DFT results

electron-attachment-induced cleavage of vapor-phase MoO2ClBr into neutral MoO2Br and the atomic chlorine anion; r²SCAN-D4//ωB97X-D3(BJ) (remark: not checked against measurements); thermochemical threshold at 0 K 0.81 eV
amorphous Ta2O5 with 4.7 OH per nm², reaction [C2H5O]* + Ru(tmm)(CO)3 → [C2H5O]Ru(tmm)(CO)2* + CO (Ru(tmm)(CO)3 = tricarbonyl(trimethylenemethane)ruthenium) at a full inhibitor layer of ethanol (bound by EtOH + OH* → C2H5O* + H2O; 4.7 per nm²), less one molecule per cell,, 1.27 nm² cell; r²SCAN+rVV10 (remark: not checked against measurements; one patch of a glass that a learned potential made; the slab has a lower form); reaction energy before product desorption, relative to the separated reactants 0.85 eV; reaction energy from the separated reactants to the separated products 1.00 eV
CH3CH* + O* → CH2CH* + OH* step on the (111) surface of Pt; RPBE//rev-vdW-DF2; E_a relative to separately adsorbed reactants 1.16 eV
HfO2:Sr (Pca2₁, 3.12% cation-site substitution, 1.56% of O sites vacant for charge balance), (001) film, biaxial strain ε = -1%, one quasi-random cation arrangement in a Hf31SrO63 cell; r²SCAN+rVV10; crystallographic density 10.454 g cm⁻³; effective polar vibrational mode frequency 316 cm-1
wurtzite GaN, As replacing Ga (As_Ga), q = +2, defect density 1×10²⁰ cm⁻³, without phonon-carrier scattering; r²SCAN + T-matrix and Boltzmann transport (remark: this method missed its lab check on dopants that give free carriers); average defect scattering rate of 1 THz phonons from mass contrast alone 0.00026 ns⁻¹; average defect scattering rate of 1.5 THz phonons from mass contrast alone 0.0014 ns⁻¹; average defect scattering rate of 2 THz phonons from mass contrast alone 0.0046 ns⁻¹; average defect scattering rate of 3 THz phonons from mass contrast alone 0.031 ns⁻¹; average defect scattering rate of 4 THz phonons from mass contrast alone 0.19 ns⁻¹; average defect scattering rate of 6 THz phonons from mass contrast alone 0.73 ns⁻¹
Ni(PF3)2 adsorbed on Al/Ni-terminated NiAl(110); optB88-vdW//rev-vdW-DF2 (remark: the same calculation in rev-vdW-DF2 missed its lab check); formation energy (reference phases: Ni(s), HF(g), PH3(g), H2(g)) -4.95 eV
amorphous Al2O3, reaction Al-O + HF → Al-F + H-O of one molecule with one Al-O bond, lowest found in a search over such bonds; PBE0-D3(BJ) on r²SCAN+rVV10 geometries (remark: barely checked against measurements; a learned potential made the glass; probably about 0.2 eV too low, to judge by coupled cluster on molecules; the search is unsure in glasses with a metal; the molecule may have easier ways to react); saddle-point energy (isolated molecule + pristine glass taken as zero) -0.42 eV
reaction Al(Me-amd)Cl2* → AlCl2* + Me-amd* on Al-terminated RuAl(100), Me-amd: N,N'-dimethylacetamidinate; harmonic transition-state theory on RPBE//rev-vdW-DF2; decadic logarithm of the forward rate coefficient in s⁻¹ at 200 °C 1.0; decadic logarithm of the forward rate coefficient in s⁻¹ at 300 °C 3.3; decadic logarithm of the forward rate coefficient in s⁻¹ at 400 °C 4.9; lg(k_rev/s⁻¹) at 300 °C, site-normalised, unit coverages 3.5; log10 of the reactive sticking coefficient at 300 °C -10.2
Mo(110)-(2×1) with 0.5 ML of O in threefold hollow sites, Hf atom (in Cl3Hf; bonded to 3 Cl, and to 2 O and Mo of the surface) of the adsorbed product of the step HfCl4 → HfCl3* + Cl*, θ = 0.89 nm⁻²; r²SCAN on r²SCAN+rVV10 geometries (remark: the product may have lower forms); Hf Bader charge (ground state) 2.34 e; Bader charge of Hf with the core hole (hole charge included) 2.20 e; adsorbate's uptake of Bader electrons in response to core ionisation (overstates the charge transfer) 0.99
neutral Mg atom interacting with a neutral Ag atom in vacuum, lowest-lying state found, unrestricted orbitals; scalar-relativistic r²SCAN; net number of unpaired electrons at 0.2 Å 1; net number of unpaired electrons at 0.25 Å 1; net number of unpaired electrons at 0.3 Å 1; net number of unpaired electrons at 0.35 Å 1; net number of unpaired electrons at 0.4 Å 3; net number of unpaired electrons at 0.45 Å 3
CO/anatase TiO2(101) adsorption system with a bare substrate, not dissociated, surface concentration 0.86E14 cm-2; r²SCAN+rVV10; shortest C(adsorbate)-Ti(surface) bond length 2.48 Å; largest change in C-O bond length on adsorption -0.005 Å
a-Ga-Zn-O (cation ratio Ga:Zn = 2:1), O atom (bonded to 4 Ga; 3.43 Å from the defect) at an O vacancy holding one H (charge +1; as H on metal; the missing O was bonded to 3 Ga; nearest metals Ga at 1.8 Å, Ga at 2.0 Å, Ga at 2.3 Å, Zn at 3.2 Å and Ga at 3.3 Å); LAK on r²SCAN geometries (remark: such values missed their lab check; a learned potential made the glass); oxygen-17 quadrupolar coupling C_Q 2.76 MHz
amorphous In-Ga-Zn oxide (In:Ga:Zn = 1:3:6), Ga atom (bonded to 4 O; 3.99 Å from the defect) at an O vacancy (charge +2; the missing O was bonded to 1 Ga and 3 Zn; nearest metals Ga at 2.1 Å, Zn at 2.4 Å, Zn at 2.4 Å, Zn at 2.6 Å and Zn at 2.9 Å); LAK on r²SCAN geometries (remark: such values missed their lab check; a learned potential made the glass; includes a lasting rearrangement of the glass); ⁷¹Ga QCC (C_Q) 22.1 MHz
WO3(001) (monoclinic phase, bare surface), etch step HF(g) → F (on 1 W) + H (on 1 O) (HF splitting its H-F bond, starting over W and O), in-plane supercell area: 1.08 nm2; r²SCAN+rVV10; q_TS(W) of the reacting atom (Bader) 3.17 e; q_TS(O) of the reacting atom (Bader) -1.20 e; q_TS(F) of the reacting atom (Bader) -0.71 e; q_TS(H) of the reacting atom (Bader) 0.67 e
amorphous In-Zn oxide (In:Zn = 1:3), O atom (bonded to 2 In and 2 Zn; 3.28 Å from the defect) at an O vacancy holding one H (charge -1; as H on metal; the missing O was bonded to 1 In and 3 Zn; nearest metals In at 1.4 Å, Zn at 1.8 Å, Zn at 2.1 Å, Zn at 2.7 Å and Zn at 3.3 Å); DFT (r2SCAN) (remark: not checked against measurements; a learned potential made the glass; it may ionize in a larger cell; metals trap two of the electrons, and in HSE06 such forms are almost never as stable as charge +1; without the cell's charged background, about 0.2 eV higher per unit of positive charge; with the core hole its sign may differ); initial-state ΔBE(O 1s) vs. the O mean in the defect-free film -0.05 eV; initial-state contribution to the O 1s binding energy shift, referenced to the same atom with no defect present 0.04 eV
α-quartz SiO2 in P3221, C on Si's site next to F on O's site, charge +1, atom: O with 1 C at 1.28 Å and 1 Si at 1.71 Å, 1.3 Å from the defect; DFT (r2SCAN); net Bader charge on O in the ground state -1.35 e; Bader charge difference Δq of O (defective minus pristine crystal) 0.27 e
β-Si3N4(0001) slab capped with 6.0 NH2/nm² and 6.0 NH/nm², etch step (*N)HfF3 + H2O(g) → *NH + HfF3(OH)(g) (H2O breaking the last Hf-N back bond; once the site has reacted with 2 HF; Hf in place of the reacting Si atom; the site also has a dative bond to *NH2), lateral cell size: 1.50 nm²; r²SCAN+rVV10 (remark: not checked against measurements); initial-state adsorption energy E_ad (negative for binding) -0.57 eV; reaction energy from separated reactants to separated products 1.03 eV; relative energy of the adsorbed product state (separated reactants = 0) -0.95 eV; energy required to desorb the volatile reaction product 1.98 eV
H:Si0.5Ge0.5(100)-(2×1) with both atoms of every dimer singly H-terminated, surface Si atom (bonded to H, Si and Ge, and to C of the adsorbate; 0.1 Å above the adsorbate-free surface's top heavy atom) beside reacted AlMe3 (split into C2H6Al (on Ge) and CH3 (on Si)), θ = 0.82 nm⁻²; PBEsol ΔSCF on r²SCAN+rVV10 geometries (remark: its lab check passed, but had no case like this; one random arrangement of the alloy; other products may be lower); Si 2p3/2 core-electron binding energy (CEBE) from the adsorbate-free substrate's vacuum level on a scale anchored to one measured line 104.67 eV; Si 2p3/2 binding energy shift relative to the substrate peak 0.59 eV
isomerization of the cyclic adsorbate cyclo[CCHCHCHCH]* to ring-opened CHCHCHCCH* on Ru(10-11); harmonic transition-state theory on optB88-vdW//rev-vdW-DF2 (remark: the same calculation in rev-vdW-DF2 missed its lab check on barriers); decadic logarithm of the forward rate coefficient in s⁻¹ at 200 °C 8.1; decadic logarithm of the forward rate coefficient in s⁻¹ at 300 °C 9.0; decadic logarithm of the forward rate coefficient in s⁻¹ at 400 °C 9.6; log10(k_rev/s⁻¹) at 300 °C 4.8
SiF2I adsorbed on Co/Si-terminated CoSi2(110); rev-vdW-DF2 (remark: this method missed its lab check; some starts fell apart, so it may be short-lived); formation energy relative to HF(g), SiH4(g), HI(g) and H2(g) -4.61 eV
a-InGaZnO (In:Ga:Zn = 1:3:2), O atom (bonded to 1 In and 2 Ga; 2.45 Å from the defect) at an O vacancy holding two H (charge +2; as one H on metal and a hydroxyl; the missing O was bonded to 2 In and 1 Ga; nearest metals Ga at 1.9 Å, In at 2.1 Å, In at 2.2 Å, Ga at 3.2 Å and Ga at 3.2 Å); DFT (r2SCAN) (remark: not checked against measurements; a learned potential made the glass; without the cell's charged background, about 0.2 eV higher per unit of positive charge; with the core hole its sign may differ); initial-state ΔBE(O 1s) vs. the O mean in the defect-free film 0.75 eV; initial-state contribution to the O 1s binding energy shift, referenced to the same atom with no defect present 0.70 eV
a free-standing (112) film of 8 cation layers cut from tetragonal (P42/nmc) HfO2, indexed on a 3.6 × 3.6 × 5.2 Å cell, with 1 H2O taken up on each face per 36 Å² cell; r²SCAN+rVV10 (remark: not checked against measurements; it may have no barrier to the lower form; sensitive to the arrangement of H; only metastable); average metal–oxygen bond distance for O bonded to 3 cations on the side with the higher vacuum level 2.08 Å; avg. O Bader charge (bound to 3 cations, higher-E_vac face) -1.30 e; average cation–OH bond length for OH coordinated to 1 cation on the higher-vacuum-level face 1.95 Å; average Bader charge of OH bonded to 1 cation on the surface with the higher vacuum level -0.63 e
Si4O5N2-on-silicon system with (001) substrate orientation, Si atom (bonded to 3 O at 1.61 to 1.63 Å and 1 N at 1.71 Å; 5.3 Å into the amorphous Si4O5N2 from the interface) in a stack; HSE06 ΔSCF (remark: atoms' shifts narrowly missed their lab check; one small model of the interface; the frozen core made Si's shifts 12% too large in test molecules; includes this model's interface dipole); core-level shift (CLS) of Si 2p from its mean binding energy at interior sites of the silicon layer 3.55 eV
NiSi in Pnma, no. 62, free-standing 0.42 nm diameter [100] nanowire, 6 atoms per unit cell, composition Ni3Si3; PBEsol on rescaled r²SCAN geometries (remark: partly reconstructed from the ideal cut); N(E_F) (with broadening, E_F within the gap) 0.0632 states/(eV atom)